GGA-PBEsol predicts that La3Al2Sn2 [Immm] (remark: the magnetic order is undecided) has a maximum local magnetic moment of 0.14 μ_B, a magnetisation μ_0M of 0.05 T and a spin polarization ratio at the Fermi energy (absolute value) of 3 %.